Within r2SCAN, Hᵢ in Hf₃PtGa₅ [P6̄2m, no. 189] is found to have a binding energy for single-H insertion of -0.65 eV, a ΔV on adding one H atom of 3.0 Å³ and a change in total magnetic moment of the cell on adding one H atom of 0.00 μB.

Hᵢ in LaLuCu₄ [P6/mmm, no. 191] was studied in r2SCAN, where its binding energy for single-H insertion equals 0.44 eV, its ΔV on adding one H atom equals 3.0 Å³ and its change in total magnetic moment of the cell on adding one H atom equals 0.00 μB.